| formula | symmetry | case | functional | remark | result |
|---|---|---|---|---|---|
| diamond cubic silicon | Fd-3m | defect pair of a Zn substitutional and the Co interstitial, 0 charge state, S = 1/2, symmetry close to Cs | DD-PBE0 on HSE06 geometries | the ground state is unsure; may be spin-contaminated | integrated spin density summed over all Co sites 1.39 electrons; integrated spin density summed over all Si sites -0.38 electrons; integrated spin density summed over all Zn sites -0.01 electrons |
| monoclinic zirconia | P2₁/c | substitutional Co on the Zr site, spin-3/2 center with charge -2 and roughly C1 symmetry | PBEsol on HSE06 geometries | - | integrated spin density summed over all Co sites 2.60 electrons; integrated spin density summed over all O sites 0.36 electrons; integrated spin density summed over all Zr sites 0.04 electrons |
| hexagonal gallium nitride | - | substitutional Co on the Ga site, charge state +1, total spin 5/2, approximate point group C3v | DD-PBE0 on HSE06 geometries | - | integrated spin density summed over all Co sites 3.10 electrons; integrated spin density summed over all Ga sites 0.14 electrons; integrated spin density summed over all N sites 1.76 electrons |
| hexagonal lanthanum oxide | P-3m1 | substitutional Co on the La site, +3 charge state, S = 5/2, symmetry close to Cs | r2SCAN on HSE06 geometries | a lower, rearranged state exists | integrated spin density summed over all Co sites 3.14 electrons; integrated spin density summed over all La sites 0.04 electrons; integrated spin density summed over all O sites 1.82 electrons |